Computed values

[LMBJ] AlB4N5 (No. 160): conduction-band effective mass = 0.51 m0
[PBEsol] Ge4NiPt3Ti4 (No. 215): conduction-band effective mass = 1.23 m0
[r2SCAN] Y2O2ClI (P4mm) (remark: doubtful): conduction-band effective mass = 2.06 m0
[r2SCAN] AuLuO2 (No. 166): conduction-band effective mass = 0.61 m0
[r2SCAN+D3(BJ)] BeCd2ZnSe4 (R3m): conduction-band effective mass = 0.14 m0
[r2SCAN] K2O6Rb2SSe (No. 156) (remark: doubtful): conduction-band effective mass = 2.45 m0
[r2SCAN] LiZnPO4 (I-4): conduction-band effective mass = 0.54 m0
[LAK] Al2MgTe4 (No. 82) (remark: doubtful): conduction-band effective mass = 0.53 m0
[r2SCAN] scandium oxysulfide (No. 164): conduction-band effective mass = 0.80 m0
[optB88-vdW] BeHg3Te3S (R3m) (remark: doubtful: the gap is so narrow that the bands may be inverted): conduction-band effective mass = 0.04 m0
[r2SCAN] Ba2SSe2Te (No. 1) (remark: doubtful: the k-mesh, or the interpolation on it, may be too coarse): conduction-band effective mass = 0.05 m0
[GAM] Cl6MgSrTl2 (No. 148): conduction-band effective mass = 0.70 m0
[PBEsol] BiO6SbSr2 (No. 148): conduction-band effective mass = 0.49 m0
[r2SCAN+D3(BJ)] AsCa2PS6 (No. 146): conduction-band effective mass = 0.85 m0
[MS1] AlBaGaTe4 (No. 125): conduction-band effective mass = 0.29 m0
[r2SCAN] Mg2PSb3Si2 (No. 5): conduction-band effective mass = 0.30 m0
[optPBE-vdW] KLiSe (No. 187): conduction-band effective mass = 0.29 m0
[r2SCAN] Ca2OTe (No. 129): conduction-band effective mass = 0.36 m0
[LDA (VWN)] Ba2CaSrTe4 (No. 65) (remark: doubtful): conduction-band effective mass = 0.36 m0
[r2SCAN] Al3AsInP2Sb (No. 1) (remark: doubtful): conduction-band effective mass = 0.27 m0
[PBEsol] Al3AsIn2P4 (No. 160): conduction-band effective mass = 0.36 m0
[r2SCAN+SOC] GaI6In2Na (No. 148): conduction-band effective mass = 2.47 m0
[HSE06] Mg3ZnSe4 (Amm2): conduction-band effective mass = 0.18 m0
[PBEsol] CdKLiSe2 (No. 119): conduction-band effective mass = 0.17 m0